an unsupported (110) nanosheet comprising 8 cationic layers of m-Hf<sub>0.5</sub>Zr<sub>0.5</sub>O<sub>2</sub> (P21/c) (Hf and Zr in alternate planes, at +3% biaxial strain, bare) was studied in one-shot HSE06 on r2SCAN+rVV10 orbitals and geometries (remark: not checked against measurements; the k-mesh can miss a band edge), where its mean IE of the two faces equals 6.87 eV, its EA (average of both surfaces) equals 1.61 eV and its calculated energy band gap (counting any surface states) equals 5.26 eV.

Within one-shot HSE06 on r2SCAN+rVV10 orbitals and geometries, a polar o-phase (Pca21) Hf<sub>0.5</sub>Zr<sub>0.5</sub>O<sub>2</sub> (100) film with 6 layers of metal ions and vacuum on both sides (polar axis c, Hf and Zr in alternate planes, 1×2 cell, bare, doped with 2 Gd for Hf and 1 O vacancy per 51 Å² cell, dopants in the middle layers) (remark: not checked against measurements; the doped film is only metastable; the k-mesh can miss a band edge; 4f levels left out) is found to have an ionisation energy (face with the higher vacuum level before doping) of 8.17 eV, an ionisation energy (face with the lower vacuum level before doping) of 8.42 eV, an electron affinity (face with the higher vacuum level before doping) of 2.97 eV, an electron affinity (face with the lower vacuum level before doping) of 3.21 eV and a calculated energy band gap (counting any surface states) of 5.21 eV.